First-principles data

Within r²SCAN+rVV10, a free-standing (0001) film of 4 cation layers cut from layered hexagonal (P63/mmc) GaN (indexed on a 3.3 × 3.3 × 4.7 Å cell, bare) (remark: not checked against measurements) is found to have an avg. N bond length (N CN = 4, higher-E_vac side) of 2.01 Å and a mean Bader charge qB of nitrogen with 4 cation neighbours at the face where the vacuum level is higher of -1.61 e.
Within r²SCAN+rVV10, a free-standing Hf0.5Zr0.5O2 slab (parent phase: polar orthorhombic Pca21, orientation: (010), cation layers: 6) (polar axis c, Hf and Zr in alternate planes, with 1 × (3 O replaced by 2 N) on each face per 27 Å² cell) (remark: not checked against measurements) is found to have a mean bond distance from N to its 4 nearest-neighbor cations at the surface where the vacuum level is lower of 2.12 Å, an average Bader charge QB of nitrogen with 4 neighbouring cations at the face where the vacuum level is lower of -1.68 e, a mean bond distance from O to its 2 nearest-neighbor cations at the surface where the vacuum level is lower of 2.02 Å, an average Bader charge QB of oxygen with 2 neighbouring cations at the face where the vacuum level is lower of -1.30 e, a mean bond distance from O to its 4 nearest-neighbor cations at the surface where the vacuum level is lower of 2.19 Å and an average Bader charge QB of oxygen with 4 neighbouring cations at the face where the vacuum level is lower of -1.37 e.
a free-standing (011) film of 8 cation layers cut from polar orthorhombic (Pca21) HfO2 (polar axis c, with 3 × (O replaced by NH) on each face per 37 Å² cell) was studied in r²SCAN+rVV10 (remark: not checked against measurements), where its mean bond length of N bound to 4 cations (inside the film) equals 2.14 Å and its mean Bader charge of N bound to 4 cations (inside the film) equals -1.69 e.